First-principles data

## surface reaction CH2CHCHCH(ads) + O(ads) → CH2CHCCH(ads) + OH(ads) on Ir(100)
RPBE//rev-vdW-DF2 results
activation barrier with respect to the separately adsorbed reactants: 1.40 eV

## reaction RuCp2* + O* → Ru(Cp)* + cyclo[CH(O)CHCHCHCH]* on Ru(10-15) precovered with 8.9 O per nm², lateral cell area: 1.69 nm²
rev-vdW-DF2 results
remark: this method missed its lab check on clean surfaces' barriers; the layer rearranges into a higher form than its reference, and a lower one may exist; an adsorbate's ring lies on the surface, and has nearly left its metal; the layer rearranges into a lower form than its reference; the layer has a lower arrangement that the search missed; the barrier may be far too high, as the path may not begin at the reactant's lowest pose; the search may have missed a lower arrangement of the layer; the barrier may be too low, as DFT didn't follow the whole path; a lower path may have been missed; only an estimate, as no saddle converged
activation barrier with respect to the separately adsorbed reactants: 2.35 eV

## the reaction RuF5* + Al* → RuF4* + AlF* on Al/Ru-terminated RuAl(110)
r2SCAN+rVV10//rev-vdW-DF2 results
remark: the same calculation in rev-vdW-DF2 missed its lab check; the slab's lower magnetic state isn't used
activation barrier with respect to the separately adsorbed reactants: 0.05 eV

## H transfer from adsorbed HCOOH to adsorbed acac, giving Hacac* + HCOO*, on Pt(111), Hacac: acetylacetone (enol), acac: acetylacetonate
rev-vdW-DF2 results
remark: this method missed its lab check
activation barrier with respect to the separately adsorbed reactants: 0.04 eV

## the reaction ZrF4* + AlI3* → AlFI3* + ZrF3* on Al-terminated D023-ZrAl3(110)
rev-vdW-DF2 results
remark: this method missed its lab check; close to its periodic image, so may depend on the cell's size; further bonds break past the saddle; the top lies below the separated reactants or products
activation barrier with respect to the separately adsorbed reactants: 1.30 eV

## the reaction hfac* + N2H4* → Hhfac* + NH2NH* on Rh(100), Hhfac: hexafluoroacetylacetone (enol), hfac: hexafluoroacetylacetonate
rev-vdW-DF2 results
remark: this method missed its lab check; a lower minimum lies just before the saddle
activation barrier with respect to the separately adsorbed reactants: 0.11 eV

## reaction Ni(dmap)2* + H* → Ni(dmap)* + Hdmap* on Ni/Si-terminated NiSi(111) precovered with 2.6 H per nm², 1.54 nm² cell, Hdmap: 1-dimethylamino-2-propanol, dmap: 1-dimethylamino-2-propoxide
r2SCAN+rVV10//rev-vdW-DF2 results
remark: the same calculation in rev-vdW-DF2 missed its lab check on clean surfaces' barriers; the layer rearranges into a higher form than its reference, and a lower one may exist; the barrier may be far too high, as the path may not begin at the reactant's lowest pose; the barrier may be too low, as DFT didn't follow the whole path
activation barrier with respect to the separately adsorbed reactants: 2.61 eV

## reaction Ni(tmeda)Cl* + Al(CH3)3Cl* → Ni(tmeda)(CH3)Cl* + Al(CH3)2Cl* on Al/Ni-terminated NiAl(110), tmeda: tetramethylethylenediamine
optB88-vdW//rev-vdW-DF2 results
remark: the same calculation in rev-vdW-DF2 missed its lab check; a lower minimum lies just before the saddle; only an estimate, as no saddle converged; further bonds break past the saddle
activation barrier with respect to the separately adsorbed reactants: 0.93 eV

## reaction Cu(hfac)(vtms)* + O* → Cu(vtms)* + CF3C(O)2CHC(CF3)O* on Cu(111), hfac: hexafluoroacetylacetonate, vtms: vinyltrimethylsilane, SiC5H12
optB88-vdW//rev-vdW-DF2 results
remark: the same calculation in rev-vdW-DF2 missed its lab check; only an estimate, as no saddle converged
activation barrier with respect to the separately adsorbed reactants: 0.79 eV

## N2H4* + I* → NH2NH* + HI* over Mo(110) at an I precoverage of 5.3 per nm², lateral cell area: 1.12 nm²
r2SCAN+rVV10//rev-vdW-DF2 results
remark: the same calculation in rev-vdW-DF2 missed its lab check on clean surfaces' barriers; the layer rearranges into a higher form than its reference, and a lower one may exist; the barrier may be too high, as the path starts above the reactants' lowest state
activation barrier with respect to the separately adsorbed reactants: 1.90 eV

## reaction Sc(N(CH3)2)* + H* → Sc* + HN(CH3)2* on Sc/Si-terminated ScSi(010) (axes c < a < b)
optB88-vdW//rev-vdW-DF2 results
remark: the same calculation in rev-vdW-DF2 missed its lab check; the saddle is only one stage's, and another may be higher; DFT didn't follow the whole path
activation barrier with respect to the separately adsorbed reactants: 1.79 eV

## the reaction AlCl* + H* → Al* + HCl* on Al/Cu-terminated η2-CuAl(001) (axes b < c < a)
rev-vdW-DF2 results
remark: this method missed its lab check
activation barrier with respect to the separately adsorbed reactants: 1.80 eV

## elementary step TiI4(ads) + H(ads) → TiI3(ads) + HI(ads) on Al-terminated Al3Ti(110) at a precoverage of 17.1 H nm⁻², lateral cell area: 1.4 nm²
RPBE//rev-vdW-DF2 results
remark: the surface itself rearranges; the layer rearranges into a higher form than its reference, and a lower one may exist; an adsorbed state may be short-lived; it may split as it lands; close to its periodic image, so may depend on the cell's size; the search may have missed a lower arrangement of the layer
activation barrier with respect to the separately adsorbed reactants: 1.32 eV

## surface reaction TiBr4* + SiH3* → TiBr3* + SiH3Br* on the mixed Si/Ti-terminated C54-TiSi2(131) surface (axes a < b < c)
r2SCAN+rVV10//rev-vdW-DF2 results
remark: the same calculation in rev-vdW-DF2 missed its lab check; a lower path, on which other bonds change too, may exist
activation barrier with respect to the separately adsorbed reactants: 1.26 eV

## surface reaction CoCl2* + SiH3* ⟶ CoCl* + SiH3Cl* on the Co/Si-terminated CoSi2(110) slab
r2SCAN+rVV10//rev-vdW-DF2 results
remark: the same calculation in rev-vdW-DF2 missed its lab check; further bonds break past the saddle
activation barrier with respect to the separately adsorbed reactants: 0.87 eV

## reaction Mo(N(CH3)2)2* + H* → Mo(N(CH3)2)* + HN(CH3)2* on Mo/Si-terminated tetragonal MoSi2(110)
optB88-vdW//rev-vdW-DF2 results
remark: the same calculation in rev-vdW-DF2 missed its lab check; the saddle is only one stage's, and another may be higher; DFT didn't follow the whole path
activation barrier with respect to the separately adsorbed reactants: 1.30 eV

## elementary step SiH4(ads) + I(ads) → SiH3(ads) + HI(ads) on Si-terminated TaSi2(10-12) at a precoverage of 6.5 I nm⁻², lateral cell area: 1.53 nm²
optB88-vdW//rev-vdW-DF2 results
remark: the same calculation in rev-vdW-DF2 missed its lab check on clean surfaces' barriers; the surface itself rearranges; an adsorbed state may be short-lived; the barrier may be far too high, as the path may not begin at the reactant's lowest pose; the search may have missed a lower arrangement of the layer
activation barrier with respect to the separately adsorbed reactants: 1.52 eV